Calculated properties

monoclinic HfO₂ (P2₁/c), Mg_Hf center, total spin moment of 1 μB in the +1 charge state and 0 μB in the 0 charge state by HISS (remark: the same atoms are lower as another defect; the host also self-traps holes; from an extrapolated curve; such barriers missed their lab check, and real ones can be far lower) → classical h⁺ capture barrier (CCD curve crossing, q_initial = 0) 0.02 eV, Marcus activation energy for hole capture by the defect in charge state 0 0.03 eV